Computed values

zirconium magnesium molybdate (space group Pna21) by DFT (r2SCAN) -> ΔE_hull 0.0 meV/atom, atomisation energy per atom 5.96 eV per atom, mass density 3.25 g/cm3